Simulation summary

HSE06 ΔSCF on r²SCAN+rVV10 geometries gives a surface Ti atom (bonded to 6 O; 1.5 Å below the adsorbate-free surface's top heavy atom) beside the adsorbed product of the step O-H* + MoO2Cl2 → O-MoO2Cl* + HCl on hydroxylated anatase TiO2(001) slab with 4.7 terminally bound OH per nm² of surface (coverage = 0.78/nm2) (remark: its lab check passed, but had no case like this; the real surface's full reconstruction is left out; the product may have lower forms; less sure for a transition metal in a compound) a XPS chemical shift of Ti 2p3/2 from the substrate component of -0.04 eV.
r²SCAN ΔSCF on r²SCAN+rVV10 geometries predicts that a Ti atom (in C9H21O3Ti; bonded to 3 O, and to N of the surface) of the adsorbed product of the step Ti(OiPr)4 → Ti(OiPr)3* + OiPr* on clean TiN(100) surface (coverage = 0.86/nm2) (remark: its lab check passed, but had no case like this; not fully relaxed in its magnetic state; the product may have lower forms; less sure for a transition metal in a compound) has a XPS chemical shift of Ti 2p3/2 from the substrate component of -0.02 eV, a Ti 2p3/2 BE shift from the substrate line (initial-state part only) of 0.05 eV and a core-hole screening contribution to the Ti 2p3/2 BE shift relative to the substrate signal of -0.07 eV.
r²SCAN ΔSCF on r²SCAN+rVV10 geometries predicts that a surface Ti atom (bonded to 8 Si, and to F of the adsorbate; 0.1 Å above the adsorbate-free surface's top heavy atom; one of 2 alike) beside intact adsorbed TiF4 on clean C54 TiSi2(001) surface (coverage = 0.64/nm2) (remark: its lab check passed, but had no case like this; the thin slab distorts; the surface is metastable, as it has a lower form) has a XPS chemical shift of Ti 2p3/2 from the substrate component of 0.93 eV, a Ti 2p3/2 BE shift from the substrate line (initial-state part only) of 1.28 eV and a core-hole screening contribution to the Ti 2p3/2 BE shift relative to the substrate signal of -0.35 eV.